First-principles data

Fe3CoB2 (Fmm2) by r2SCAN meta-GGA => mean distance from Co to its 15 nearest neighbours 2.488 Å